Calculated properties

Formula; System; Theory; Remark; Average effective coordination number (ECN) of lanthanum atoms; ⟨d_bond⟩ of La [angstrom]; Average q_Bader(La) [e]; Minimum La–H distance [angstrom]; Mean per-bond change in bond vector at large distances from the dopants [angstrom]
free-standing (101) slab of tetragonal (P42/nmc) ZrO2 with 6 cation layers; indexed on a 3.6 × 3.6 × 5.2 Å cell, with 2 H2O taken up on each face, doped with 1 La for Zr and 1 interstitial H per 45 Å² cell, dopants in the outermost cation layer; r2SCAN+rVV10; "not checked against measurements; includes a lasting rearrangement of the host"; 7.6; 2.482; 2.21; 3.08; 0.01